Compound, Space group, Functional, Remark, Mixing enthalpy with respect to Immm Sr2CuO3 and Immm Pb2CuO3 [meV atom⁻¹]
CuPbSrO3, C2/c, r2SCAN meta-GGA, doubtful: the cell and its end members may not have kept one structure, -15.55
Cu2Pb3SrO6, C2, vdW-DF-cx, doubtful: it includes the strain energy of another functional's geometry, -9.990